Computed values

At the GGA-PBEsol level, Ga diffusing interstitially in θ-aluminium oxide [C2/m] (path: the lowest for long-range travel along one line, charge +3) (remark: a rival form or path lies close; not checked against measurements) shows a ΔP_min, lowest principal value of the transition-state elastic dipole tensor less the orientational average of the ground-state one (P > 0 for expansion) of -5.1 eV, an intermediate principal value of the saddle-point elastic dipole tensor relative to the orientation-averaged ground state (positive = expansive) of -1.7 eV and a largest principal value of the saddle-point elastic dipole tensor relative to the orientationally averaged ground-state dipole tensor (positive for lattice expansion) of 4.9 eV.
At the r²SCAN ΔSCF level, a Mg substitutional on Hf complexed with interstitial Li (Mg_Hf–Liᵢ) in baddeleyite-type hafnium dioxide (charge -1, atom: O with 1 Li at 2.02 Å, 2 Hf at 2.03 to 2.11 Å and 1 Mg at 2.17 Å, 2.0 Å from the defect) (remark: such values missed their lab check) shows an oxygen 1s core-electron binding energy minus its value at the same site in the defect-free lattice of -0.61 eV, an O 1s core-level shift with respect to the site-averaged pristine bulk value of -0.85 eV, an O 1s initial-state CLS vs. the equivalent site in defect-free bulk of -0.65 eV and a ΔE_B(O 1s) due to final-state effects (vs. the same site in the pristine host) of 0.04 eV.
At the HSE06 on r²SCAN+rVV10 geometries level, the AbbA BccB-stacked GaSe-type In₂SSe bilayer, upper layer Se-In-In-S and lower layer S-In-In-Se from the bottom (anion positions in capital letters, lowest atomic plane first) (remark: not checked against measurements) shows a VBM energy at 0.19 of the way from Γ to K, with the vacuum level above the slab set to zero of -6.486 eV, a layer 1 character of the valence-band maximum (bottom layer = 1) of 50 %, a layer 2 character of the valence-band maximum (bottom layer = 1) of 50 %, an E_C(Γ) − E_vac,top of -4.456 eV, a wavefunction weight on layer 1 from the bottom at the conduction band edge E_c of 49 % and a wavefunction weight on layer 2 from the bottom at the conduction band edge E_c of 51 %.
At the G0W0@ωB97X-D3(BJ)//ωB97X-D3(BJ) level, gaseous Y(MeCp) (name: (methylcyclopentadienyl)yttrium) (remark: not checked against measurements; a ground state's spin is unsure) shows a binding energy of occupied level 1 counted down from the HOMO, degenerate levels counted once of 5.4 eV, a binding energy of occupied level 2 counted down from the HOMO, degenerate levels counted once of 8.9 eV, a binding energy of occupied level 3 counted down from the HOMO, degenerate levels counted once of 9.1 eV, a binding energy of occupied level 4 counted down from the HOMO, degenerate levels counted once of 12.7 eV, a binding energy of occupied level 5 counted down from the HOMO, degenerate levels counted once of 13.0 eV and a binding energy of occupied level 6 counted down from the HOMO, degenerate levels counted once of 13.1 eV.
According to G0W0@ωB97X-D3(BJ)//ωB97X-D3(BJ), gaseous AlCl(NiPr2) (name: chloro(diisopropylamido)aluminium) (remark: not checked against measurements) has a binding energy of occupied level 19 counted down from the HOMO, degenerate levels counted once of 22.4 eV, a binding energy of occupied level 20 counted down from the HOMO, degenerate levels counted once of 23.2 eV, a binding energy of occupied level 21 counted down from the HOMO, degenerate levels counted once of 24.5 eV, a binding energy of occupied level 22 counted down from the HOMO, degenerate levels counted once of 24.6 eV, a binding energy of occupied level 23 counted down from the HOMO, degenerate levels counted once of 24.9 eV and a binding energy of occupied level 24 counted down from the HOMO, degenerate levels counted once of 27.5 eV.
At the harmonic transition-state theory on rev-vdW-DF2 level, the loss of one H atom from adsorbed HCHO to the Ru(0001) surface, leaving HCO* and H*, at a CH₃ precoverage of 5.9 per nm² (supercell area of 1.02 nm²) (remark: this method missed its lab check on clean surfaces' barriers; any barrier to entering the layer is left out) shows a log10 of the reactive uptake coefficient at 300 °C, excluding site blocking by the layer of 0.0.
At the transition-state theory with Eckart tunneling on PW6B95-D3(BJ)//ωB97X-D3(BJ) level, the vapor-phase conversion of Ga(C₂H₅)₃ and CF₃ into Ga(C₂H₄)(C₂H₅)₂ and CHF₃ by an abstraction mechanism shows a log10 rate constant (cm3 molecule-1 s-1, 100 °C, high-P limit) of -16.7, a log10 rate constant (cm3 molecule-1 s-1, 200 °C, high-P limit) of -16.3, a log10 rate constant (cm3 molecule-1 s-1, 300 °C, high-P limit) of -16.0 and a log10 rate constant (cm3 molecule-1 s-1, 400 °C, high-P limit) of -15.7.
At the PBEsol (partly with r²SCAN force constants) + T-matrix and Boltzmann transport level, interstitial Mg in C [Fd-3m] (charge -2, no free-carrier scattering) (remark: the same calculation in r2SCAN missed its lab check on dopants that give free carriers; from a small supercell, whose images affect the defect strongly) shows a n_defect for a 10% reduction in κ_L at 300 K of 9.6e+17 cm^-3 and a n_defect for a 50% reduction in κ_L at 300 K of 1.2e+19 cm^-3.
According to HSE, a near-interface O vacancy complexed with 2 H atoms at a-Al₂O₃/β-Ga₂O₃(2̄01) (3.1 Å into the a-Al₂O₃ from interface 1) (remark: one site in one model; the passivant doesn't stay bonded at the defect; its depth differs with its charge) has a net spin moment of the cell at charge +4 of 0.00 μB.
According to rev-vdW-DF2//r²SCAN+rVV10, the reaction GaCH3* → Ga* + CH3* (decomposition of an adsorbed fragment; the group's CH3 moves to a surface Ge atom that is two bonds from its site) bridging the two atoms of one dimer (Si and Si) on otherwise uncovered Si₀.₅Ge₀.₅(001)-2×1, commensurate with the silicon lattice at −2.0% strain (2.36 nm² supercell) (remark: not checked against measurements; one random arrangement of the alloy; the initial surface has a lower form; the surface rearranged as it relaxed) has a reaction energy (negative = exothermic) of -0.94 eV and a ΔE_r to the product at the lowest-energy site found of -1.27 eV.
At the PBEsol ΔSCF on HSE06 geometries level, an O atom (bonded to 2 Si at 1.61 to 1.62 Å with an angle of 141°; 2.0 Å from the defect's centre; 1.8 Å into the amorphous SiO2 from the interface) at a Si dangling bond (backed by two O and one Si) with added F (charge 0; 1.7 Å into the amorphous SiO2 from the interface) in a stack of SiO₂ on (110) silicon (remark: atoms' shifts narrowly missed their lab check; one small model of the interface) shows an O 1s core-level shift relative to the same atom in the defect-free structure of 0.18 eV, an O 1s binding-energy shift excluding final-state screening, vs. the same atom with no defect of 0.13 eV and a core-hole screening contribution to the O 1s shift with respect to the same atom in the absence of the defect of 0.05 eV.
At the GGA-PBEsol level, the band of the antisymmetric deformation of CH3 bonded to Si (mixed with the antisymmetric deformation of CH3 bonded to Ga; 2 modes per cell) at the reacting site after the step Ga(CH3)3(g) → Ga(CH3)2* + CH3* (at two bonded surface atoms (bare Si and bare Si)) on otherwise H-covered Si(110) (1.3 nm² cell) (remark: the product may have lower forms) shows an ω_harm (intensity-weighted mean) of 1369 1/cm.
According to DD-r²SCAN, Ge on Hf's site in HfZrO4 [Pc] (net spin 0 μB at charge 0 and 1 μB at charge -1) (remark: one charge is never the lowest (negative U); from an extrapolated curve; such values missed their lab check) has an energy released on relaxing charge state -1 from the equilibrium geometry of charge state 0 to its own of 2.01 eV.
At the PBEsol on HSE06 geometries level, Li on Ga's site next to Sc on Ga's site in wurtzite GaN [P63mc] (charge 0, spin 1, about Cs symmetry, nucleus: Li with 4 N at 1.93 to 2.22 Å, part of the defect, 2.22 Å from the atom with the most spin) shows a ⁷Li Fermi contact coupling A_iso of -5.46 MHz, an axial component b of the ⁷Li hyperfine tensor (A∥ = A_iso + 2b) of -0.79 MHz, a quadrupole coupling constant χ(⁷Li) of 0.24 MHz and an atomic spin population (Voronoi partitioning) of 0.040 electrons.
According to r²SCAN+rVV10, acetic acid adsorbed on 4H-SiC(000-1), with one H on each top C atom (associative (non-dissociative) adsorption at 1.02 nm⁻²) has a deformation energy of the surface of 0.01 eV, a ΔE_def of the adsorbate of 0.00 eV, an interaction energy of the deformed adsorbate and surface of -0.30 eV and a nonlocal dispersion contribution to the adsorption energy of -0.20 eV.
At the LAK on r²SCAN geometries level, an In atom (bonded to 5 O; 2.55 Å from the defect) at interstitial H (charge +1; as a hydroxyl; nearest metals Ga at 2.4 Å, Ga at 2.5 Å, In at 2.6 Å, In at 2.6 Å and In at 2.7 Å) in amorphous InGaO_x (In/Ga = 1/1) (remark: such values missed their lab check, which had only other elements; a learned potential made the glass) shows an indium-115 quadrupolar coupling C_Q of 312 MHz.
According to r²SCAN+rVV10 on r²SCAN geometries, an extra tungsten atom in amorphous hydrogenated silicon carbide (a-SiC:H) with H content of 42% (average of the lowest-energy sites of the cells) (remark: not checked against measurements; the glass is a bond-switching model; an electronic state is unsure) has a (+1/0) thermodynamic transition level above the valence band edge of 0.56 eV.
At the DD-PBE0 on HSE06 geometries level, a F substitutional on O complexed with a Ge substitutional on La (F_O–Ge_La) in A-type lanthanum(III) oxide (charge -1, spin 1/2, on the O site with 4 La at a mean 2.39 Å, about C1 symmetry, nucleus: La with 7 O at 2.35 to 2.81 Å, 3.9 Å from the atom with the most spin) (remark: this charge is never the stable one) shows an atomic spin population (Voronoi partitioning) of 0.005 electrons.
At the r²SCAN+rVV10 level, one H2 molecule in amorphous In₂O₃ network (at one cell's bottleneck, in a ring of 4 In and 4 O atoms, centred 1.81 Å from the nearest atom of the undisturbed glass, closest contact H to O 1.89 Å) (remark: not checked against measurements; a learned potential made the glass; bonds of the glass change; for the intact gas, which may also react with the glass) shows an activation energy of permeability (peak of the lowest-barrier path across the glass, gas-phase reference) of 1.59 eV, an E_TS − E_min for diffusion (TS: highest point of the easiest path through the glass, min: lowest-energy site) of 1.01 eV and a ZPVE contribution to the permeation energy barrier of 0.17 eV.
At the G0W0@ωB97X-D3(BJ)//ωB97X-D3(BJ) level, gaseous Zr(OiPr)4 (name: tetraisopropoxozirconium) (remark: not checked against measurements) shows a binding energy of occupied level 7 counted down from the HOMO, degenerate levels counted once of 13.4 eV, a binding energy of occupied level 8 counted down from the HOMO, degenerate levels counted once of 13.6 eV, a binding energy of occupied level 9 counted down from the HOMO, degenerate levels counted once of 13.8 eV, a binding energy of occupied level 10 counted down from the HOMO, degenerate levels counted once of 14.6 eV, a binding energy of occupied level 11 counted down from the HOMO, degenerate levels counted once of 15.2 eV and a binding energy of occupied level 12 counted down from the HOMO, degenerate levels counted once of 16.0 eV.
At the r²SCAN+rVV10 level, the band of the Si-O stretch of OH bonded to Mg and Si (one mode per cell) at the reacting site after the step O-SiMe3* + MgCp2 → O-Mg(C5H5)* + Si(C5H5)Me3 (earlier: SiMe3(NMe2) binds at O-H and loses NMe2 as HNMe2) on α-cristobalite SiO₂(101) with a single-silanol density of 4.9 nm⁻² (1.6 nm² surface cell) (remark: such values missed their lab check in r2SCAN+rVV10; the product may have lower forms) shows a harmonic wavenumber of 855 1/cm and a harmonic frequency ω of the deuterated analog (D for H) of 863 1/cm.
According to r²SCAN, an Al substitutional on Sc complexed with an Al substitutional on Sc (Al_Sc–Al_Sc) in cubic scandium(III) oxide [Ia3̄] (q = +1, point group C1) has an average distance to 3 neighbouring O atoms from the defect Al whose closest O is nearer of 1.881 Å, a ⟨d(Al–O)⟩ (5 neighbors, defect Al with the larger minimum Al–O distance) of 1.948 Å and a total magnetic moment (spin contribution) of 1 μB.
At the r²SCAN level, a Ga atom (bonded to 5 O; 2.82 Å from the defect) at interstitial H (charge +1; as a hydroxyl; nearest metals Ga at 2.3 Å, Ga at 2.6 Å, Ga at 2.8 Å, Ga at 2.8 Å and Ga at 2.8 Å) in amorphous InGaO_x (In/Ga = 1/5) (remark: such values missed their lab check; a learned potential made the glass) shows a C_Q(⁷¹Ga) of 14.9 MHz and a quadrupole asymmetry parameter η of 0.68.
At the RPBE//rev-vdW-DF2 level, CH₃CHNCH₃* → CH₃CNCH₃* + H* on the Ni/Si-terminated NiSi(010) surface (lattice parameters b < a < c) (remark: not checked against measurements) shows a reaction energy E_rxn, non-interacting separate adsorbates of -0.08 eV.